Computed values

Calculations on a Zn atom (bonded to 4 O; 3.84 Å from the defect) at an O vacancy (charge +2; the missing O was bonded to 2 In and 1 Ga; nearest metals In at 2.4 Å, Ga at 2.5 Å, In at 2.6 Å, Ga at 3.2 Å and In at 3.4 Å) in low-density amorphous InGaZnO4 (5.24 g/cm³) with r²SCAN (remark: not checked against measurements; a learned potential made the glass; without the cell's charged background, about 0.2 eV higher per unit of positive charge; with the core hole its sign may differ) yield an initial-state Zn 1s binding energy relative to the average for zinc in the defect-free film of 0.43 eV and a ΔE_B(Zn 1s, initial state) with respect to the same site in the defect-free cell of 0.44 eV.